First-principles data

Within PBEsol, BSi2Sb (I-42d) is found to have an elastic constant C33 of 151.3 GPa, an elastic constant C44 of 81.04 GPa, an isotropic Poisson ratio (VRH) of 0.229, a speed of sound (longitudinal, polycrystalline) of 6.514 km/s, an isotropic aggregate V_S of 3.864 km/s and a Debye temperature from elastic wave velocities of 483.9 K.